Calculated properties

Q: What does r2SCAN give for a neutral Sb-on-Pt antisite (site 2 of 5) in SrPt5Sb in P-1 (simulation box of 42 atoms)?
A: The density of states within about 0.4 eV of the Fermi level is 0.560 states/eV per atom.

Task: estimate the LC-ωPBE result for Na substituting for Si in Zn2SiO4 in I-42d (1 in 6) (remark: doubtful).
Answer: calculated widest gap near the Fermi level 3.569 eV
In the lab, undoped Zn2SiO4 (willemite, R-3) shows a band gap of 5.4 eV.

Task: estimate the r2SCAN result for ordered Mg0.5Cd0.5Se in R-3m.
Answer: lattice constant a 3.950 Å, lattice constant c 19.35 Å, density 5.614 g/cm³, mean distance to the nearest neighbour 2.773 Å and shortest distance between two atoms 2.753 Å

Q: What does r2SCAN give for NiSn6Bi in C2/m?
A: The volume is 28.9 Å³/atom.

Q: What does r2SCAN+rVV10 give for Sc2S2Te in Cm?
A: The volume is 23.6 Å³/atom.

Task: estimate the SOGGA11 result for a Si-for-B substitution in ytterbium borate (YbBO3) in R-3c (site fraction 1/8).
Answer: substitution energy 2.47 eV

Q: What does PBEsol+DMFT give for TaNb3Ir5 in Imm2?
A: The largest lasting moment of a d shell in the paramagnet is 0.089 μB, the largest instantaneous moment of a d shell is 1.713 μB and the mass enhancement of the quasiparticles is 1.050.

Q: What does HSE06 give for the (100) surface of ZrTaC2 in P4/nmm (9.6 Å film)?
A: The calculated band gap is 0.00 eV.

Task: estimate the OFR2 result for PuMn2Si2 in I4/mmm.
Answer: net moment 1.66 μB/atom

Task: estimate the PET-MAD-S 1.6+D3(BJ) (machine-learned potential) result for Al2BP2As in I-4m2.
Answer: shear modulus (Hill average) 60.29 GPa, Young's modulus (Hill average) 149.8 GPa, elastic constant C11 176.5 GPa, elastic constant C12 33.52 GPa, elastic constant C13 67.60 GPa and elastic constant C33 189.1 GPa

Task: estimate the MACE-MPA-0 (machine-learned potential) result for ordered Ba0.5Sr0.5FeRhP2 in C222.
Answer: energy of formation -0.86 eV/atom

Task: estimate the PBEsol result for a (110)-oriented CrCuAl surface in P4/nmm (8.3 Å thick layer).
Answer: surface energy 2.00 J/m2

Q: What does r2SCAN give for the (100) surface of LaIrGe2Si in I4mm (6.6 Å film) (remark: doubtful)?
A: The density of states within about 0.2 eV of the Fermi level is 0.382 states/eV per atom.

Task: estimate the PBEsol result for neutral interstitial Cu in Au6CuInSn8 in P-3m1 (supercell size: 48 atoms, reference: pure elements).
Answer: defect formation energy 0.09 eV

Q: What does HSE06 give for a (100)-oriented TiTa8 surface in I4/mmm (14.7 Å thick layer) (remark: doubtful: it includes the strain energy of another functional's geometry)?
A: The surface energy is 2.58 J/m2.

Task: estimate the HSE06 result for a slab cut parallel to the (010) plane of TaW2Mo (~11 Å thick, indexed on the ordered crystal's axes, outermost Mo replaced by Ti).
Answer: density of states within about 0.2 eV of the Fermi level 0.576 states/eV per atom

Q: What does HSE06 give for a (001)-oriented Sc2Ti2Sn2N surface in I4/mmm (7.4 Å thick layer) (remark: doubtful: it includes the strain energy of another functional's geometry)?
A: The surface energy is 0.74 J/m2.

Q: What does r2SCAN+D3(BJ)-ATM give for a (100)-oriented LaPdGe2Si surface in I4mm (4.4 Å thick layer)?
A: The work function is 4.23 eV.

Task: estimate the HSE12s result for an isolated sheet of ordered W0.4Mo0.6S0.4Se1.6 in Cm (2-layer) (remark: doubtful).
Answer: ionization energy 5.55 eV

Task: estimate the WC result for the (100) surface of HfTi2Ga2 in P4/mbm (14.4 Å film) (remark: doubtful: it includes the strain energy of another functional's geometry).
Answer: surface energy 2.21 J/m2

Q: What does r2SCAN+D3(BJ) give for a (010)-oriented Ba2IrO3 surface in Immm (6.0 Å thick layer)?
A: The work function is 3.10 eV.

Q: What does PET-OMat-S (machine-learned potential) give for CoPd5 in Cmmm?
A: The energy of formation is 0.01 eV/atom.

Task: estimate the PBEsol result for a neutral vacancy on the Sb sublattice (site 3 of 4) in Ga5AlAs2Sb4 in Pm (supercell size: 24 atoms, reference: pure elements).
Answer: defect formation energy 2.55 eV

Q: What does PBEsol give for Ba2SnBi2 in Immm?
A: The energy of formation is -0.76 eV/atom.